Calculated properties

Task: estimate the GGA-PBEsol result for a neutral vacancy on the In sublattice (VIn) (site 3 of 5) in In7CuLa2 [P4mm] (30-atom cell, from the pure elements).
Answer: formation energy -0.32 eV

Task: estimate the GGA-PBEsol result for TiV3Mo4Pd4 [I4mm].
Answer: transverse speed of sound in a polycrystal 2.904 km/s and elastic Debye temperature 397.8 K

Q: What does PBEsol+D3(BJ) give for Zn6Cd3Se3AsTe5 [Cm] (far pair)?
A: The computed widest gap near the Fermi level is 0.600 eV and the computed gap between filled and empty levels is 0.000 eV.

Q: What does PBEsol+D3 give for As substituting for Te (site 2 of 4) in HgZn5Te6 [R3] (1 in 12)?
A: The computed widest gap near the Fermi level is 1.028 eV and the computed gap between filled and empty levels is 0.000 eV.

Task: estimate the r²SCAN result for AuPt3La [Imm2].
Answer: formation energy -0.58 eV per atom

Q: What does TASK give for InSb2Se (010) [P-1] (14.0 Å film)?
A: The ionization potential is 4.82 eV.

Measurements on Mn3Ga (P63/mmc) find an ordered moment of 2.4 μB (D0_19, for Mn).
Task: estimate the r2SCAN-L result for D019 Mn3Ga [P63/mmc] (remark: not the ground state).
Answer: density of states within about 0.4 eV of the Fermi level 0.875 states/eV per atom, spin polarisation near the Fermi level -36.62 % and largest spin moment on one atom 3.339 μB

Q: What does PET-OMAD-S (machine-learned potential) give for KP (100) [P212121] (12.0 Å film)?
A: The surface energy is 0.41 J/m².